LaNi4RhH6 (space group #156) was studied in r²SCAN (remark: the magnetic order is undecided), where its magnetization M equals 0.04 μB per atom.

AgHgSI (space group #51) was studied in r²SCAN+rVV10, where its volumetric mass density equals 6.77 g/cm³, its E_compound − E_competing phases equals -9 meV atom⁻¹ and its cohesive energy equals 2.38 eV/atom. Experimentally, AgHgSI (high-temperature orthorhombic) has a density of 6.67 g/cm³ (directly measured density).

Within PBE, CsMnCrF6 (space group #74) is found to have an average volume per atom of 16.9 A^3/atom.

Ta4Re2GeB (space group #123) was studied in r²SCAN, where its volumetric mass density equals 15.86 g/cm³, its E_compound − E_competing phases equals 666 meV atom⁻¹, its cohesive energy equals 7.02 eV/atom and its total density of states (TDOS) at EF equals 0.55 per eV per atom.